First-principles data

Compound, Symmetry, System, Functional, Result
cubic Li1 O8 Pa3, #221, -, HSE06, net magnetization 0.00 μB per atom
orthorhombic Ho1 Rh1 Sb1, #62, (201) facet, RPBE, DFT-RPBE adsorption energy Ead of molecularly adsorbed N2 -0.71 eV
tetragonal Al1 Nb1 O12 Sr4 Ti2, #139, -, r²SCAN+rVV10, atomic volume 11.8 Å3/atom
hexagonal Ir1 Zn15, #187, -, r2SCAN, atomic volume 13.9 Å3/atom